Compound  Space group  System  Theory  Workfunction [eV]
CoAgCu₄  P4mm, No. 99  (110) slab, 5.5 Å film  GGA-PBEsol  4.64